When the transition state of the gas-phase protolysis MoH2(EtCp)2 + CH3OH → MoH(CH3O)(EtCp)2 + H2 (singlet path) is calculated with ωB97X-D3(BJ), the forming H–H bond length is 0.93 Å and the Mayer bond order for the newly forming hydrogen–hydrogen bond is 0.62. When wurtzite GaN with 8.33% Sr and 8.33% Hf on the cation sublattice (stress-free, one quasi-random Ga40Sr4Hf4N48 cell) is calculated with HSE06 hybrid DFT (remark: not checked against measurements), the static dielectric tensor component ε_11 = ε_22 at constant strain (3 ∥ c) is 10.34 and the ε_33^S (static) is 12.23. We ran r2SCAN+rVV10 with HSE06 band edges on an Ar_{i} center in MgZnSe2 (P-4m2, no. 115) (an ordered alloy) (remark: the carriers may be the host's own; a lower state may be missing; the host's gap may be too narrow) and found that its transition level (2+/0) above E_v is 0.66 eV and its transition level (2+/0) below E_c is 2.28 eV. When Fe on Ga's site next to interstitial Li in wurtzite GaN (P63mc) (charge 0, spin 2, about Cs symmetry, nucleus: Ga with 4 N at 1.91 to 1.96 Å, 3.15 Å from the atom with the most spin, mean of 2 alike) is calculated with r2SCAN on HSE06 geometries, the ⁶⁹Ga quadrupole coupling constant is -7.99 MHz and the atomic spin population (Voronoi partitioning) is 0.009 electrons. We ran RPBE//r2SCAN+rVV10 on a neutral N atom on P's site in clean GaP (110) (1.25 nm² cell) (remark: r2SCAN+rVV10 missed its lab check) and found that its total-energy difference E_surface layer − E_6th layer is -0.14 eV, its E_seg(6→2), negative = favourable is -0.24 eV, its ΔE_seg from layer 6 to layer 3, negative when the atom prefers layer 3 is 0.09 eV and its segregation energy from the sixth to the fourth atomic layer, negative if favourable is -0.03 eV. When a zero-bias MIM junction of FE ZrO2(001) (Pca2_1) with Mo(110) on both sides (8 cation planes thick, bcc Mo strained to fit the film, abrupt single-domain model, polarization counted from cubic fluorite, with 1/2 O removed for each outermost cation at its top interface, polarized away from the top interface) is calculated with PBEsol on r2SCAN+rVV10 geometries (remark: not checked against measurements), the normal component of the electric field within the film (negative if directed against the polarisation) is 0.3 MV/cm. We ran HSE06 ΔSCF on r2SCAN geometries on an In atom (with a share of the trapped electrons; neighbours O at 2.13 and 2.21 Å; nearest metal Ga at 3.15 Å; 2.82 Å from the defect) at interstitial H (charge -1; as a hydroxyl; nearest metals Ga at 2.4 Å, In at 2.7 Å, In at 2.8 Å, Ga at 3.0 Å and Ga at 3.1 Å) in amorphous In-Ga oxide (In:Ga = 1:1) (remark: not checked against measurements; a learned potential made the glass; it may ionize in a larger cell; metals trap two of the electrons, and in HSE06 such forms are almost never as stable as charge +1; without the cell's charged background, about 0.2 eV higher per unit of positive charge) and found that its ΔBE(In 3d) relative to the In mean in the defect-free film is -0.99 eV. We ran DD-RSH-CAM on a Mg_{La} center in hexagonal lanthanum oxide and found that its Mg–O nearest-neighbour bond length for charge +2 is 1.96 Å, its Δr(Mg) from the lattice site, q = +2 is 0.51 Å, its Mg–O nearest-neighbour bond length for charge +1 is 1.96 Å, its Δr(Mg) from the lattice site, q = +1 is 0.51 Å, its Mg–O nearest-neighbour bond length for charge -1 is 2.01 Å and its Δr(Mg) from the lattice site, q = -1 is 0.67 Å.